First-principles data

transition-state theory on rev-vdW-DF2//r2SCAN+rVV10 predicts that the reaction [C4H9S]* + MoO2Cl2 → Cl* + [C4H9S]MoO2Cl at a full inhibitor layer of butanethiol (bound by BuSH → C4H9S* + H*; 0.7 per nm²) on a-SiO₂ in the dried state (surface concentration of free OH: 1.4/nm²) with Si sites that are strained and exposed (in-plane cell area 1.45 nm², pressure of the gas 10 Pa) (remark: not checked against measurements; one patch of a glass that a learned potential made; the slab has a lower form; with estimated vibrations) has a log10 of the net rate per site in s⁻¹ at 250 °C, ignoring competing reactions of -5.6, a log10 of the net rate per site in s⁻¹ at 400 °C, ignoring competing reactions of -4.5 and a log10 of the net rate per site in s⁻¹ at 550 °C, ignoring competing reactions of -3.8. transition-state theory on r2SCAN+rVV10 gives the reaction O-H* + Ru(chd)(CO)3 → O-Ru(CO)3(chd·H)* (Ru(chd)(CO)3 = tricarbonyl(1,3-cyclohexadiene)ruthenium) on β-Si3N4(0001) with 6.0 OH and 6.0 NH per nm² (1.50 nm² cell, gas at 10 Pa) (remark: this method missed its lab check on sticking probabilities; a lower path may exist; the product can fall back, so it assumes a further step that takes 1 s; the slab has a lower form; with estimated vibrations) a log10 of the net rate per site in s⁻¹ at 150 °C, ignoring competing reactions of -12.9, a log10 of the net rate per site in s⁻¹ at 250 °C, ignoring competing reactions of -13.1, a log10 of the net rate per site in s⁻¹ at 350 °C, ignoring competing reactions of -13.2 and a log10 of the net rate per site in s⁻¹ at 450 °C, ignoring competing reactions of -13.3.